First-principles data

Compound  Space group  System  Functional  Remark  Result
ZrPtSi2  Pmc21  (010) surface, 6.9 Å film  r2SCAN meta-GGA  -  D(E) averaged from about 0.2 eV below to about 0.2 eV above E$_{F}$ 0.641 states/eV per atom
bcc Mo(110)  -  17.6 Å film  revPBE  -  D(E) averaged from about 0.2 eV below to about 0.2 eV above E$_{F}$ 0.761 states/eV per atom
CrVP$_{2}$Se$_{8}$  C2  2D sheet, 1 layer  DFT-LDA  -  D(E) averaged from about 0.2 eV below to about 0.2 eV above E$_{F}$ 0.511 states/eV per atom; spin polarization near the Fermi level 77.04 %; largest single-site spin moment (m$_{max}$) 2.796 μ_B
Ti$_{2}$Ga intermetallic  P6$_{3}$/mmc  (10$\bar{1}$0)-oriented surface, 3.9 Å film  DFT (PBEsol)  -  D(E) averaged from about 0.2 eV below to about 0.2 eV above E$_{F}$ 2.069 states/eV per atom
LaAu intermetallic  Cmcm  (010)-oriented surface, 22.7 Å film  vdW-DF  -  D(E) averaged from about 0.2 eV below to about 0.2 eV above E$_{F}$ 0.978 states/eV per atom
TaNb3N4  Imm2  (100) surface, 5.9 Å film  DFT (PBEsol)  -  D(E) averaged from about 0.2 eV below to about 0.2 eV above E$_{F}$ 0.657 states/eV per atom
ordered Hf$_{0.5}$Zr$_{0.5}$  -  (11$\bar{2}$0)-oriented slab, about 8 Å thick, with Mg for the outermost Hf  r2SCAN meta-GGA  -  D(E) averaged from about 0.2 eV below to about 0.2 eV above E$_{F}$ 0.982 states/eV per atom
NbSSe  R3m  2D sheet, 2 layers  vdW-DF-cx  -  D(E) averaged from about 0.2 eV below to about 0.2 eV above E$_{F}$ 0.914 states/eV per atom
ordered Ta$_{0.5}$Nb$_{0.5}$C  P$\bar{6}$m2  -  BLYP  -  D(E) averaged from about 0.2 eV below to about 0.2 eV above E$_{F}$ 0.419 states/eV per atom; average Fermi velocity 6.296 10⁵ m/s
niobium iridium silicide NbIrSi  Pnma  (100)-oriented surface, 9.6 Å film  DFT (PBEsol)  -  D(E) averaged from about 0.2 eV below to about 0.2 eV above E$_{F}$ 0.498 states/eV per atom
L10 CuNi(110)  -  10.6 Å film  DFT-LDA  doubtful  D(E) averaged from about 0.2 eV below to about 0.2 eV above E$_{F}$ 1.440 states/eV per atom
hafnium germanide HfGe$_{2}$  -  (001)-oriented slab, about 9 Å thick  SCAN  -  D(E) averaged from about 0.2 eV below to about 0.2 eV above E$_{F}$ 0.335 states/eV per atom
Ni$_{2}$La$_{3}$B$_{2}$N$_{3}$(100)  I4/mmm  3.7 Å film  DFT (PBEsol)  doubtful  D(E) averaged from about 0.2 eV below to about 0.2 eV above E$_{F}$ 0.388 states/eV per atom
Mn3Al  Fm-3m  (110) surface, 4.0 Å film  DFT (PBE)  not the ground state; doubtful: the cells may be in different spin or electronic states, so their differences needn't come from the stated change  D(E) averaged from about 0.2 eV below to about 0.2 eV above E$_{F}$ 1.025 states/eV per atom; spin polarization near the Fermi level -8.23 %; largest single-site spin moment (m$_{max}$) 2.518 μ_B
orthorhombic HfNbO₄  Pmmn  (100)-oriented surface, 3.6 Å thick layer  PW91  -  D(E) averaged from about 0.2 eV below to about 0.2 eV above E$_{F}$ 0.216 states/eV per atom
CsCl-type RhMn(110)  -  12.7 Å film  DFT (PBEsol)  -  D(E) averaged from about 0.2 eV below to about 0.2 eV above E$_{F}$ 0.973 states/eV per atom; spin polarization near the Fermi level 47.25 %; largest single-site spin moment (m$_{max}$) 3.727 μ_B